Calculated properties

monoclinic hafnium dioxide (No. 14), missing oxygen atom adjacent to a calcium dopant on a hafnium site, charge +1, spin 1/2, on the O site with 3 Hf at a mean 2.08 Å, about C1 symmetry, nucleus: O with 3 Hf at 2.04 to 2.19 Å, 2.54 Å from the atom with the most spin | r²SCAN on HSE06 geometries (remark: this charge is never the stable one) | electric quadrupole interaction constant eQV_zz/h of O-17: -2.00 MHz | atomic spin population (Voronoi partitioning): 0.113 electrons
V_O near the SiO₂/polar-face 4H-SiC interface (model 3), 1.1 Å into the amorphous SiO2 from interface 1, the Si face, (0001), of 4H-SiC against SiO2, at a site bonded to 2 Si | HSE06 (remark: one site in one model; this method missed its lab check) | effective correlation energy U for defect charge q = +1: -0.26 eV | effective correlation energy U for defect charge q = 0: 3.02 eV
α-cristobalite SiO₂(101) surface with 4.9 single silanol groups per nm², band of the torsion of OH bonded to Si (mixed with the bend of OH bonded to Hf; the lower in wavenumber of 2 such; one mode per cell) at the reacting site before the step O-Hf(C5H5)(OH)2* + H2O → O-Hf(OH)3* + CpH (earlier: HfCp(NMe2)3 binds at O-H and loses NMe2 as HNMe2, then H2O replaces the grafted group's NMe2 with OH, releasing HNMe2 (twice)), 1.6 nm² cell | r²SCAN+rVV10 (remark: such values missed their lab check in r2SCAN+rVV10; less sure, as it couples to atoms that were held) | harmonic vibrational wavenumber ν̃: 750 cm^-1 | harmonic wavenumber after deuteration (H → D): 528 cm^-1
bare monoclinic ZrO2(-111), C atom (bonded to 3 H and N; C-N 1.46 Å; one of 7 alike) of intact adsorbed Ti(NMe2)4, coverage 0.75 per nm² | r²SCAN on r²SCAN+rVV10 geometries | ground-state Bader charge of C: 0.33 e | Q_Bader of C (final state, incl. core-hole charge): -0.77 e | ΔN_Bader of the adsorbate (core-hole state minus ground state, overestimates charge transfer): 0.15 | initial-state C 1s CLS range over like atoms (max − min): 0.33 eV